| Crystal | System | Theory | Remark | Result |
|---|---|---|---|---|
| Al-N bond cleavage of AlF2(H2O)-NHAl(OH)2(H2O) by aqueous H2O2 on a path conserving the O-O bond of H2O2, with AlF2(H2O)-NHAl(OH)2(H2O) a cluster model of AlN | +3 explicit H₂O, c(etchant) = 1 mol/L, metal first coordinates the entering group, alternative to the most favorable path found | ωB97M-V/C-PCM//B3LYP-D4 | this method missed its lab check; rough, as a constrained structure stands in for a saddle; the metal has fewer neighbors than in many solids, so may react far more easily than its film; the metal may hold too few waters; ωB97M-V's barriers on metals are below measured ones; forms with a further bridge, which can be much lower, were left out | ΔG‡ at 25 °C (maximum rise in G from the reactants or any prior minimum) 65.1 kJ mol⁻¹ |
| wet etching of the B-O bond of [B(OH)3-OSiH3]⁻ by HF (cluster model of borosilicate glass) | 1 M etchant, +3 explicit H2O, dissociative route | ωB97M-V/C-PCM//B3LYP-D4 | this method missed its lab check | ΔG‡ at 25 °C (maximum rise in G from the reactants or any prior minimum) 37.9 kJ mol⁻¹; decadic logarithm of the Eyring–Polanyi rate per bond in s⁻¹ at 25 °C with etchant at 1 mol dm⁻³ 6.2 |
| wet-etch step in which H3PO4 in water breaks the Ti-O bond of the TiO2 cluster model Ti(OH)F2-OTi(OH)3 | +3 explicit H₂O, c(etchant) = 1 mol/L, metal first coordinates the entering group, alternative to the most favorable path found | r2SCAN-D4/SMD//B3LYP-D4 | this method missed its lab check; the metal has fewer neighbors than in many solids, so may react far more easily than its film; the metal may hold too few waters; ωB97M-V's barriers on metals are below measured ones; forms with a further bridge, which can be much lower, were left out | ΔG‡ at 25 °C (maximum rise in G from the reactants or any prior minimum) 54.5 kJ mol⁻¹ |
| aqueous-phase Si–N bond cleavage by H2O in the silicon nitride model cluster SiF3-NHSiF3 | in neat water with 3 additional explicit waters, associative route | LC-ωPBE-D3(BJ)/SMD//B3LYP-D4 | this method missed its lab check; ωB97M-V's Si-N barriers are far below those from measured etch rates | ΔG‡ at 25 °C (maximum rise in G from the reactants or any prior minimum) 32.1 kJ mol⁻¹; decadic logarithm of the Eyring–Polanyi rate per bond in s⁻¹ at 25 °C in neat water 7.2 |